According to DFT-PBEsol, ZrHfSO in #187 (2/2 SL) has an average volume per atom of 14.3 Å³ per atom.
At the DFT-PBE level, Ti$_{2}$ZrHfGe$_{4}$ in #25 (1/1 SL) (remark: doubtful: it includes the strain energy of another functional's geometry) shows a ΔE$_{f}$ of -0.47 eV per atom.
According to PET-OMat-S (machine-learned potential), Li2BSb in Fm-3m has an average volume per atom of 15.0 Å³ per atom.
At the DFT-PBE level, BiCd$_{2}$Cl in #187 shows a ΔE$_{f}$ of -0.31 eV per atom.
At the DFT-r2SCAN level, Mg2CdZnSe2S2 in Cm (4 + 4 superlattice) shows an average volume per atom of 19.4 Å³ per atom.
According to DFT-PBEsol, Ca3La3Pb2 in R-3m (1 + 1 superlattice) has a Debye temperature Θ$_{D}$ from the average sound velocity of 206.2 K.
According to HSE06@PBE, an ultrathin sheet of InSe (bilayer, 0° twist, Se atop Se) has a theoretical E$_{g}$^dir of 1.880 eV.
At the optB86b-vdW level, GaIn$_{3}$Te$_{2}$S$_{2}$ in #156 shows a hole eff. mass (directional harmonic avg.) of 1.376 m_0.
According to DFT-PBEsol, CoPtNi in P3m1 has a net magnetization of 0.89 Bohr magnetons per atom.
At the DFT-PBEsol level, InPd$_{2}$Ni$_{2}$Au$_{2}$Ge in #156 (1/1 SL) shows an average volume per atom of 15.2 Å³ per atom.
According to DFT (LDA), an ultrathin sheet of ScSbSe$_{2}$Te (bilayer, parallel stacking, Te above subsurface Se) (remark: doubtful) has a WF of 4.11 eV.
At the r2SCAN+D3(BJ) level, an ultrathin sheet of BiSbSeTe$_{2}$ (bilayer, one layer rotated by 180°, Te directly above Se) (remark: doubtful) shows an ionisation energy of 5.04 eV.